Simulation summary

At the PBEsol (partly with r²SCAN force constants) + T-matrix and Boltzmann transport level, substitutional Sb on the Ga site in β-Ga2O3 (C2/m) (1×10²⁰ defects per cm³ on octahedral gallium sites, each of charge +2, ignoring scattering by free electrons and holes) (remark: the same calculation in r2SCAN missed its lab check on dopants that give free carriers) shows a mean phonon-defect scattering rate from the mass change alone (1.5 THz) of 0.34 ns⁻¹, a mean phonon-defect scattering rate from the mass change alone (2 THz) of 1.6 ns⁻¹, a mean phonon-defect scattering rate from the mass change alone (3 THz) of 17 ns⁻¹, a mean phonon-defect scattering rate from the mass change alone (4 THz) of 27 ns⁻¹ and a mean phonon-defect scattering rate from the mass change alone (6 THz) of 12 ns⁻¹. At the PBEsol (partly with r²SCAN force constants) + T-matrix and Boltzmann transport level, substitutional Mg on the Zn site in ZnO (neutral charge state, defect density 1×10²⁰ cm⁻³) (remark: the same calculation in r2SCAN missed its lab check) shows a mean phonon-defect scattering rate from the mass change alone (1.5 THz) of 0.34 ns⁻¹, a mean phonon-defect scattering rate from the mass change alone (2 THz) of 1.0 ns⁻¹, a mean phonon-defect scattering rate from the mass change alone (3 THz) of 9.9 ns⁻¹ and a mean phonon-defect scattering rate from the mass change alone (4 THz) of 27 ns⁻¹. At the PBEsol (partly with r²SCAN force constants) + T-matrix and Boltzmann transport level, substitutional Mg on the Al site in AlAs (defect charge -1, concentration 1e20 cm⁻³, carrier-phonon scattering not included) (remark: the same calculation in r2SCAN missed its lab check on dopants that give free carriers) shows a mean phonon-defect scattering rate from the mass change alone (0.5 THz) of 2.5e-05 ns⁻¹, a mean phonon-defect scattering rate from the mass change alone (1 THz) of 0.00047 ns⁻¹, a mean phonon-defect scattering rate from the mass change alone (1.5 THz) of 0.0031 ns⁻¹, a mean phonon-defect scattering rate from the mass change alone (2 THz) of 0.018 ns⁻¹, a mean phonon-defect scattering rate from the mass change alone (3 THz) of 0.13 ns⁻¹ and a mean phonon-defect scattering rate from the mass change alone (4 THz) of 0.12 ns⁻¹. According to HSE06 (partly with r²SCAN force constants) + T-matrix and Boltzmann transport, substitutional Si on the N site in BN (F-43m) (defect charge -1, concentration 1e20 cm⁻³, carrier-phonon scattering not included) (remark: the same calculation in r2SCAN missed its lab check on dopants that give free carriers) has a mean phonon-defect scattering rate from the mass change alone (3 THz) of 0.028 ns⁻¹, a mean phonon-defect scattering rate from the mass change alone (4 THz) of 0.093 ns⁻¹, a mean phonon-defect scattering rate from the mass change alone (6 THz) of 0.56 ns⁻¹, a mean phonon-defect scattering rate from the mass change alone (8 THz) of 2.3 ns⁻¹, a mean phonon-defect scattering rate from the mass change alone (12 THz) of 26 ns⁻¹ and a mean phonon-defect scattering rate from the mass change alone (16 THz) of 63 ns⁻¹. According to r²SCAN + T-matrix and Boltzmann transport, Fe on C's site in 3C-SiC (F-43m) (neutral, Fe relaxed off the site, like an interstitial beside a vacancy, 1e20 defects/cm³) (remark: this method missed its lab check) has a mean phonon-defect scattering rate from the mass change alone (2 THz) of 0.18 ns⁻¹, a mean phonon-defect scattering rate from the mass change alone (3 THz) of 1.1 ns⁻¹, a mean phonon-defect scattering rate from the mass change alone (4 THz) of 4.6 ns⁻¹, a mean phonon-defect scattering rate from the mass change alone (6 THz) of 60 ns⁻¹, a mean phonon-defect scattering rate from the mass change alone (8 THz) of 120 ns⁻¹ and a mean phonon-defect scattering rate from the mass change alone (12 THz) of 46 ns⁻¹. According to HSE06 (partly with r²SCAN force constants) + T-matrix and Boltzmann transport, substitutional H on the O site in ZnInGaO4 (R3m) (ordered structure, O site coordinated by 1 Ga and 3 Zn, +1 charge state, electron-phonon scattering neglected, defect concentration 1×10²⁰ cm⁻³) (remark: the same calculation in r2SCAN missed its lab check on dopants that give free carriers; the real, disordered material conducts heat much less well) has a mean phonon-defect scattering rate from the mass change alone (0.5 THz) of 0.00025 ns⁻¹, a mean phonon-defect scattering rate from the mass change alone (1 THz) of 0.0038 ns⁻¹, a mean phonon-defect scattering rate from the mass change alone (1.5 THz) of 0.018 ns⁻¹, a mean phonon-defect scattering rate from the mass change alone (2 THz) of 0.056 ns⁻¹, a mean phonon-defect scattering rate from the mass change alone (3 THz) of 0.30 ns⁻¹ and a mean phonon-defect scattering rate from the mass change alone (4 THz) of 0.95 ns⁻¹. According to PBEsol (partly with r²SCAN force constants) + T-matrix and Boltzmann transport, substitutional Ta on the Sn site in rutile SnO2 (defect charge +1, concentration 1e20 cm⁻³, carrier-phonon scattering not included) (remark: the same calculation in r2SCAN missed its lab check on dopants that give free carriers) has a mean phonon-defect scattering rate from the mass change alone (1.5 THz) of 0.35 ns⁻¹, a mean phonon-defect scattering rate from the mass change alone (2 THz) of 1.7 ns⁻¹, a mean phonon-defect scattering rate from the mass change alone (3 THz) of 22 ns⁻¹, a mean phonon-defect scattering rate from the mass change alone (4 THz) of 13 ns⁻¹, a mean phonon-defect scattering rate from the mass change alone (6 THz) of 8.1 ns⁻¹ and a mean phonon-defect scattering rate from the mass change alone (8 THz) of 15 ns⁻¹. At the PBEsol (partly with r²SCAN force constants) + T-matrix and Boltzmann transport level, a substitutional Hf dopant in Ge (1×10²⁰ cm⁻³ neutral defects, hafnium relaxed off-site into a vacancy–interstitial-like configuration) (remark: the same calculation in r2SCAN missed its lab check; rough, as its electronic state depends on the k-points; the host's gap nearly or wholly closes in this functional; rough, as an atom is too loosely held to be harmonic; sensitive to a small gap between the defect's levels) shows a mean phonon-defect scattering rate from the mass change alone (0.5 THz) of 0.032 ns⁻¹, a mean phonon-defect scattering rate from the mass change alone (1 THz) of 0.82 ns⁻¹, a mean phonon-defect scattering rate from the mass change alone (1.5 THz) of 19 ns⁻¹, a mean phonon-defect scattering rate from the mass change alone (2 THz) of 39 ns⁻¹, a mean phonon-defect scattering rate from the mass change alone (3 THz) of 18 ns⁻¹ and a mean phonon-defect scattering rate from the mass change alone (4 THz) of 12 ns⁻¹. According to HSE06 (partly with r²SCAN force constants) + T-matrix and Boltzmann transport, substitutional Pb on the Ge site in zincblende Ge0.5Si0.5 (modeled as ordered, uncharged defects at 1E20/cm³) (remark: the same calculation in r2SCAN missed its lab check; the real, disordered material conducts heat much less well) has a mean phonon-defect scattering rate from the mass change alone (0.5 THz) of 0.035 ns⁻¹, a mean phonon-defect scattering rate from the mass change alone (1 THz) of 0.75 ns⁻¹, a mean phonon-defect scattering rate from the mass change alone (1.5 THz) of 7.5 ns⁻¹, a mean phonon-defect scattering rate from the mass change alone (2 THz) of 110 ns⁻¹, a mean phonon-defect scattering rate from the mass change alone (3 THz) of 56 ns⁻¹ and a mean phonon-defect scattering rate from the mass change alone (4 THz) of 39 ns⁻¹. At the r²SCAN + T-matrix and Boltzmann transport level, Pd on C's site in C (Fd-3m) (charge +1, 1 unpaired electron, no free-carrier scattering, 1e20 defects/cm³) (remark: this method missed its lab check on dopants that give free carriers; leaves out scattering by the defect's spin or reorientation; rough, as its spin state depends on the k-points) shows a mean phonon-defect scattering rate from the mass change alone (4 THz) of 4.5 ns⁻¹, a mean phonon-defect scattering rate from the mass change alone (6 THz) of 64 ns⁻¹, a mean phonon-defect scattering rate from the mass change alone (8 THz) of 860 ns⁻¹, a mean phonon-defect scattering rate from the mass change alone (12 THz) of 120 ns⁻¹, a mean phonon-defect scattering rate from the mass change alone (16 THz) of 62 ns⁻¹ and a mean phonon-defect scattering rate from the mass change alone (24 THz) of 76 ns⁻¹. At the PBEsol (partly with r²SCAN force constants) + T-matrix and Boltzmann transport level, Ge on As's site in zinc-blende InAs (F-43m) (charge -1, no free-carrier scattering, 1e20 defects/cm³) (remark: the same calculation in r2SCAN missed its lab check on dopants that give free carriers; the change in the bonds probably reaches beyond the atoms calculated; the host's gap nearly or wholly closes in this functional) shows a mean phonon-defect scattering rate from the mass change alone (0.5 THz) of 3.1e-05 ns⁻¹, a mean phonon-defect scattering rate from the mass change alone (1 THz) of 0.00092 ns⁻¹, a mean phonon-defect scattering rate from the mass change alone (1.5 THz) of 0.014 ns⁻¹ and a mean phonon-defect scattering rate from the mass change alone (2 THz) of 0.0087 ns⁻¹. According to HSE06 (partly with r²SCAN force constants) + T-matrix and Boltzmann transport, substitutional Sb on the In site in InP (charge state +1, 1 unpaired electron, free-carrier scattering neglected, defect concentration 1 × 10²⁰ cm⁻³) (remark: the same calculation in r2SCAN missed its lab check on dopants that give free carriers; leaves out scattering by the defect's spin or reorientation; from a small supercell, whose images affect the defect strongly) has a mean phonon-defect scattering rate from the mass change alone (0.5 THz) of 0.00017 ns⁻¹, a mean phonon-defect scattering rate from the mass change alone (1 THz) of 0.0039 ns⁻¹, a mean phonon-defect scattering rate from the mass change alone (1.5 THz) of 0.044 ns⁻¹, a mean phonon-defect scattering rate from the mass change alone (2 THz) of 0.38 ns⁻¹ and a mean phonon-defect scattering rate from the mass change alone (3 THz) of 0.42 ns⁻¹. At the HSE06 (partly with r²SCAN force constants) + T-matrix and Boltzmann transport level, C on O's site in MgO (Fm-3m) (charge -2, no free-carrier scattering, 1e20 defects/cm³) (remark: the same calculation in r2SCAN missed its lab check on dopants that give free carriers) shows a mean phonon-defect scattering rate from the mass change alone (2 THz) of 0.0022 ns⁻¹, a mean phonon-defect scattering rate from the mass change alone (3 THz) of 0.011 ns⁻¹, a mean phonon-defect scattering rate from the mass change alone (4 THz) of 0.031 ns⁻¹, a mean phonon-defect scattering rate from the mass change alone (6 THz) of 0.12 ns⁻¹, a mean phonon-defect scattering rate from the mass change alone (8 THz) of 0.18 ns⁻¹ and a mean phonon-defect scattering rate from the mass change alone (12 THz) of 8.1 ns⁻¹. According to r²SCAN + T-matrix and Boltzmann transport, substitutional Ta on the Ga site in GaAs (1×10^20 uncharged defects per cm³, each with 2 unpaired electrons) (remark: this method missed its lab check; leaves out scattering by the defect's spin or reorientation) has a mean phonon-defect scattering rate from the mass change alone (0.5 THz) of 0.030 ns⁻¹, a mean phonon-defect scattering rate from the mass change alone (1 THz) of 0.80 ns⁻¹, a mean phonon-defect scattering rate from the mass change alone (1.5 THz) of 15 ns⁻¹, a mean phonon-defect scattering rate from the mass change alone (2 THz) of 60 ns⁻¹, a mean phonon-defect scattering rate from the mass change alone (3 THz) of 22 ns⁻¹ and a mean phonon-defect scattering rate from the mass change alone (4 THz) of 7.7 ns⁻¹. At the HSE06 (partly with r²SCAN force constants) + T-matrix and Boltzmann transport level, substitutional Ge on the Ga site in GaN (defect charge +1, concentration 1e20 cm⁻³, carrier-phonon scattering not included) (remark: the same calculation in r2SCAN missed its lab check on dopants that give free carriers) shows a mean phonon-defect scattering rate from the mass change alone (1 THz) of 7.6e-05 ns⁻¹, a mean phonon-defect scattering rate from the mass change alone (1.5 THz) of 0.00040 ns⁻¹, a mean phonon-defect scattering rate from the mass change alone (2 THz) of 0.0014 ns⁻¹, a mean phonon-defect scattering rate from the mass change alone (3 THz) of 0.0088 ns⁻¹, a mean phonon-defect scattering rate from the mass change alone (4 THz) of 0.050 ns⁻¹ and a mean phonon-defect scattering rate from the mass change alone (6 THz) of 0.24 ns⁻¹. At the HSE06 (partly with r²SCAN force constants) + T-matrix and Boltzmann transport level, substitutional vanadium on the In site in bixbyite In2O3 (Ia-3) (In(C2) site, q = +2, without phonon-carrier scattering, n_def = 1e20 cm⁻³) (remark: the same calculation in r2SCAN missed its lab check on dopants that give free carriers) shows a mean phonon-defect scattering rate from the mass change alone (0.5 THz) of 0.0045 ns⁻¹, a mean phonon-defect scattering rate from the mass change alone (1 THz) of 0.068 ns⁻¹, a mean phonon-defect scattering rate from the mass change alone (1.5 THz) of 0.34 ns⁻¹, a mean phonon-defect scattering rate from the mass change alone (2 THz) of 1.0 ns⁻¹, a mean phonon-defect scattering rate from the mass change alone (3 THz) of 5.9 ns⁻¹ and a mean phonon-defect scattering rate from the mass change alone (4 THz) of 24 ns⁻¹. At the r²SCAN + T-matrix and Boltzmann transport level, Ti on Al's site in wurtzite AlN (P63mc) (charge +1, no free-carrier scattering, 1e20 defects/cm³) (remark: this method missed its lab check on dopants that give free carriers) shows a mean phonon-defect scattering rate from the mass change alone (2 THz) of 0.073 ns⁻¹, a mean phonon-defect scattering rate from the mass change alone (3 THz) of 0.43 ns⁻¹, a mean phonon-defect scattering rate from the mass change alone (4 THz) of 1.7 ns⁻¹, a mean phonon-defect scattering rate from the mass change alone (6 THz) of 21 ns⁻¹, a mean phonon-defect scattering rate from the mass change alone (8 THz) of 42 ns⁻¹ and a mean phonon-defect scattering rate from the mass change alone (12 THz) of 32 ns⁻¹. According to HSE06 (partly with r²SCAN force constants) + T-matrix and Boltzmann transport, substitutional C on the O site in alpha-Al2O3 (R-3c) (charge state +4, off-site C (interstitial–vacancy-like), free-carrier scattering neglected, defect concentration 1×10²⁰ cm⁻³) (remark: the same calculation in r2SCAN missed its lab check on dopants that give free carriers) has a mean phonon-defect scattering rate from the mass change alone (2 THz) of 0.0015 ns⁻¹, a mean phonon-defect scattering rate from the mass change alone (3 THz) of 0.0075 ns⁻¹, a mean phonon-defect scattering rate from the mass change alone (4 THz) of 0.023 ns⁻¹, a mean phonon-defect scattering rate from the mass change alone (6 THz) of 0.12 ns⁻¹, a mean phonon-defect scattering rate from the mass change alone (8 THz) of 0.26 ns⁻¹ and a mean phonon-defect scattering rate from the mass change alone (12 THz) of 5.7 ns⁻¹. According to r²SCAN + T-matrix and Boltzmann transport, substitutional As on the B site in c-BP (defect charge +2, concentration 1e20 cm⁻³, carrier-phonon scattering not included) (remark: this method missed its lab check on dopants that give free carriers) has a mean phonon-defect scattering rate from the mass change alone (1.5 THz) of 0.16 ns⁻¹, a mean phonon-defect scattering rate from the mass change alone (2 THz) of 0.58 ns⁻¹, a mean phonon-defect scattering rate from the mass change alone (3 THz) of 4.3 ns⁻¹, a mean phonon-defect scattering rate from the mass change alone (4 THz) of 27 ns⁻¹, a mean phonon-defect scattering rate from the mass change alone (6 THz) of 250 ns⁻¹ and a mean phonon-defect scattering rate from the mass change alone (8 THz) of 84 ns⁻¹. At the r²SCAN + T-matrix and Boltzmann transport level, Si on Ga's site in zinc-blende GaSb (F-43m) (charge +1, no free-carrier scattering, 1e20 defects/cm³) (remark: this method missed its lab check on dopants that give free carriers) shows a mean phonon-defect scattering rate from the mass change alone (0.5 THz) of 0.0066 ns⁻¹, a mean phonon-defect scattering rate from the mass change alone (1 THz) of 0.14 ns⁻¹, a mean phonon-defect scattering rate from the mass change alone (1.5 THz) of 1.8 ns⁻¹, a mean phonon-defect scattering rate from the mass change alone (2 THz) of 8.8 ns⁻¹ and a mean phonon-defect scattering rate from the mass change alone (3 THz) of 1.3 ns⁻¹. According to PBEsol (partly with r²SCAN force constants) + T-matrix and Boltzmann transport, a substitutional F dopant in Si (charge 0, spin moment 1 μB, F off-site after relaxation, vacancy–interstitial-like geometry, n_def = 1×10^20 cm^-3) (remark: the same calculation in r2SCAN missed its lab check; leaves out scattering by the defect's spin or reorientation; rough, as its spin state depends on the k-points; rough, as an atom is too loosely held to be harmonic) has a mean phonon-defect scattering rate from the mass change alone (1 THz) of 0.0033 ns⁻¹, a mean phonon-defect scattering rate from the mass change alone (1.5 THz) of 0.018 ns⁻¹, a mean phonon-defect scattering rate from the mass change alone (2 THz) of 0.063 ns⁻¹, a mean phonon-defect scattering rate from the mass change alone (3 THz) of 0.69 ns⁻¹, a mean phonon-defect scattering rate from the mass change alone (4 THz) of 3.9 ns⁻¹ and a mean phonon-defect scattering rate from the mass change alone (6 THz) of 8.4 ns⁻¹. At the HSE06 (partly with r²SCAN force constants) + T-matrix and Boltzmann transport level, substitutional S on the O site in tetragonal GeO2 (neutral charge state, defect density 1×10²⁰ cm⁻³) (remark: the same calculation in r2SCAN missed its lab check) shows a mean phonon-defect scattering rate from the mass change alone (1.5 THz) of 0.0075 ns⁻¹, a mean phonon-defect scattering rate from the mass change alone (2 THz) of 0.024 ns⁻¹, a mean phonon-defect scattering rate from the mass change alone (3 THz) of 0.12 ns⁻¹, a mean phonon-defect scattering rate from the mass change alone (4 THz) of 0.38 ns⁻¹, a mean phonon-defect scattering rate from the mass change alone (6 THz) of 6.7 ns⁻¹ and a mean phonon-defect scattering rate from the mass change alone (8 THz) of 25 ns⁻¹.